Simulation summary

Crystal; Space group; System; Functional; Remark; Result
amorphous Ga-Zn mixed oxide with a molar Ga-to-Zn ratio of 1:5; -; "O atom (neighbours Zn at 1.83 Å (which has 3 O), Zn at 1.90 Å (4 O), Zn at 1.94 Å (4 O); 2.76 Å from the defect) at an O vacancy holding one H (charge +1; as H on metal; the missing O was bonded to 1 Ga and 2 Zn; nearest metals Ga at 1.9 Å, Zn at 2.0 Å, Zn at 2.6 Å, Zn at 2.8 Å and Zn at 2.9 Å)"; HSE06 ΔSCF on r2SCAN geometries; "not checked against measurements; a learned potential made the glass; includes a lasting rearrangement of the glass; without the cell's charged background, about 0.2 eV higher per unit of positive charge"; ΔBE(O 1s) relative to the O mean in the defect-free film -0.48 eV
gaseous AlH2(NEtMe); -; name: (ethylmethylamido)dihydridoaluminium; PBE0-D3(BJ)//ωB97X-D3(BJ); -; vertical ionisation energy (VIE) 8.30 eV
methylated a-SiO2 (SiOCH model) with 2.8 Si-CH3 and 1.4 OH per nm²; -; inhibitor layer of isopropanol (bound by iPrOH + OH* → C3H7O* + H2O), 1.45 nm² surface unit cell; rev-vdW-DF2//r2SCAN+rVV10; "r2SCAN+rVV10 missed its lab check on layers' densities and losses; another form might fill its gaps; one patch of a glass that a learned potential made; the slab may have a lower form; this layer may not form"; saturated surface coverage, with filling stopped when sites run out or the energy gain per further molecule is more than 0.5 eV below that of the first 0.7 molecules per nm²
InGaZnO4 quenched into the amorphous state at 270 K ps⁻¹; -; random atom, in the absence of defects; HSE06 ΔSCF on r2SCAN geometries; "not checked against measurements; a learned potential made the glass"; "In 3d XPS binding-energy shift from the element's mean in the defect-free film (16-site average) 0.09 eV; In 3d core-level binding energy shift relative to the In average in the defect-free film (minimum over 16 sites) -0.29 eV; shift in In 3d core-electron binding energy (ΔCEBE) from the In average of the film without defects, maximum of 16 sites 0.58 eV; In 3d binding energy shift scatter (1σ, 16 sites) 0.25 eV; avg. ΔBE(In 3d) (10 sites bonded to 5 O, vs. mean In BE of the defect-free film) 0.19 eV; avg. ΔBE(In 3d) (6 sites bonded to 6 O, vs. mean In BE of the defect-free film) -0.09 eV"
Cu (copper); Fm-3m; mode I cleavage on (110), interlayer spacing 1.26 Å at the cleavage plane; PBEsol on rescaled r2SCAN geometries; not checked against measurements; "relaxed cleavage energy (sum over both faces, 1×1 cell) 3.84 J/m^2; unrelaxed work of separation (both surfaces combined) 3.95 J/m^2; rigid-block cohesive strength estimated at the separation of maximum traction in r2SCAN 24.0 GPa"
C; Fd-3m; interstitial H, net spin 0 μB at charge +1 and 1 μB at charge 0; DD-r2SCAN; "from an extrapolated curve; such barriers missed their lab check, and real ones can be far lower"; classical electron-capture energy barrier from the crossing of the configuration-coordinate curves, initial charge +1 0.97 eV
the reaction CH3N* → CH2N* + H* on Co/Si-terminated CoSi(100); -; -; harmonic transition-state theory on RPBE//rev-vdW-DF2; -; "log10 of the forward rate coefficient in s⁻¹ at 200 °C 5.5; log10 of the forward rate coefficient in s⁻¹ at 300 °C 6.7; log10 of the forward rate coefficient in s⁻¹ at 400 °C 7.6; log10 of the reverse rate constant in s⁻¹ at 300 °C, per site at unit coverages 10.3"
amorphous Al2O3 with 7.2 OH per 100 Å² of surface; -; "reaction MoF6 → MoF5* + F* at a full inhibitor layer of (dimethylamino)trimethylsilane (bound by SiMe3(NMe2) + H* → SiC3H9* + C2H7N; 2.7 per nm²), 1.11 nm² surface unit cell"; r2SCAN+rVV10; "not checked against measurements; one patch of a glass that a learned potential made; the slab has a lower form"; "transition-state level, with the zero of energy at the separated reactants 1.66 eV; reaction barrier from the adsorbed state 2.20 eV; transition-state energy difference between the inhibited and uninhibited surfaces (inhibited − uninhibited, each at its best site) 3.46 eV; ΔE_rxn (separated reactants → adsorbed products) -0.27 eV"
cleavage of the Si–Ge bond by aqueous HF2⁻ in the SiF3-GeH3 cluster model of SiGe; -; associative pathway, 3 additional explicit waters, etchant concentration 1 mol/L; ωB97M-V/C-PCM//B3LYP-D4; "this method missed its lab check; the change with temperature is unreliable; ωB97M-V's barriers for Ge and SiGe are far above those from measured etch rates"; log10 of the pseudo-first-order Eyring rate constant per bond in s⁻¹ at 80 °C and 1 mol/L etchant 5.9
the reaction TiI4* + SiCl3* → TiI3* + SiCl3I* on Si-terminated C49-TiSi2(021) (axes a < c < b); -; -; harmonic transition-state theory on r2SCAN+rVV10//rev-vdW-DF2; "the same calculation in rev-vdW-DF2 missed its lab check on barriers; the surface itself rearranges; close to its periodic image, so may depend on the cell's size; further bonds break past the saddle"; "log10 k_fwd (s⁻¹ per site, unit coverages) at 200 °C 1.0; log10 k_fwd (s⁻¹ per site, unit coverages) at 300 °C 3.1; log10 k_fwd (s⁻¹ per site, unit coverages) at 400 °C 4.5"
clean Mo(110) surface; -; "surface Mo atom (bonded to 10 Mo, and to 2 C and Co of the adsorbate; 0.1 Å below the adsorbate-free surface's top heavy atom) beside intact adsorbed CoCp(CO)2, adsorbate coverage of 0.89 per nm²"; r2SCAN ΔSCF on r2SCAN+rVV10 geometries; its lab check passed, but had no case like this; "binding energy E_b of the molybdenum 3d5/2 level with respect to the Fermi energy after calibration to one experimental line 227.48 eV; Mo 3d5/2 CLS relative to the substrate component -0.41 eV; initial-state contribution to the Mo 3d5/2 core-level shift relative to the substrate peak -0.42 eV; final-state component of the Mo 3d5/2 CLS (referenced to the substrate line) 0.01 eV"
polar Pca2₁ phase of Hf0.5Zr0.5O2 with 3.12 cat.% Ba and compensating vacancies on 1.56% of O sites; -; (001) film, ε_xx = ε_yy = -1%, single SQS cell (Zr16Hf15BaO63); DFT-LDA; not checked against measurements; "a-axis length 5.165 Å; cell length b 4.949 Å; lattice constant c 5.076 Å"
gas-phase dissociative ionization e⁻ + V(O)Me3 → V(O)Me2⁺ + CH3 + 2 e⁻; -; -; PBE0-D3(BJ)//ωB97X-D3(BJ); not checked against measurements; thermodynamic threshold (T = 0 K) 10.48 eV
gaseous GeCl3(OiPr); -; name: trichloro(isopropoxy)germane; ωB97M-V//ωB97X-D3(BJ); not checked against measurements; "vertical ionisation energy (VIE) 10.66 eV; EA_vert 0.09 eV; adiabatic electron affinity (AEA) 1.64 eV; E(neutral) − E(anion) at the anion's equilibrium geometry 3.37 eV"
gas-phase reaction Co(acac)2 + HF → CoF(acac) + Hacac; -; acac: acetylacetonato; transition-state theory on PBE0-D3(BJ); "not checked against measurements; the saddle lies below the separated products; the barrier from the reactants' complex may be much higher"; "log10(k_obs/s⁻¹) under pseudo-first-order conditions, 100 Pa co-reactant, 200 °C 1.5; log10(k_obs/s⁻¹) under pseudo-first-order conditions, 100 Pa co-reactant, 300 °C 2.8; log10(k_obs/s⁻¹) under pseudo-first-order conditions, 100 Pa co-reactant, 400 °C 2.9"
SiH2Cl2* → SiHCl2* + H* step on ruthenium/silicon-terminated CsCl-type RuSi(110); -; -; harmonic transition-state theory on optB88-vdW//rev-vdW-DF2; "the same calculation in rev-vdW-DF2 missed its lab check on barriers; it probably has a faster way to split"; "log10 of the forward rate coefficient in s⁻¹ at 200 °C 10.8; log10 of the forward rate coefficient in s⁻¹ at 300 °C 11.3; log10 of the forward rate coefficient in s⁻¹ at 400 °C 11.7; log10 of the reverse rate constant in s⁻¹ at 300 °C, per site at unit coverages 10.1; log₁₀ of the surface reaction probability per collision from the gas phase at 300 °C 0.0"